CrUSe$_{3}$ in Pnma, #62 was studied in r2SCAN, where its mean net atomic charge of Cr from Bader analysis equals 1.17 e, its mean net atomic charge of U from Bader analysis equals 1.94 e and its mean net atomic charge of Se from Bader analysis equals -1.04 e.